DFT results

crystal; space group; method; atomic volume [Å³/atom]
CrAsO₄; Cmmm, orthorhombic; r2SCAN+U; 9.5
Eu₂TeF₂; I4/mmm, tetragonal; r2SCAN; 22.1
PdBiSb; P2₁3, cubic; r2SCAN; 24.5
Mg₂TiNbSn₂; P4̄m2, tetragonal; r2SCAN; 21.1
Ba₂HgSb₂; Cmc2₁, orthorhombic; r2SCAN; 38.4
Mn₂NiBi₂; P6₃mc, hexagonal; r2SCAN; 21.1
NbI4; Cc; r2SCAN+rVV10; 35.7
MnReO4; Cm; r2SCAN; 10.9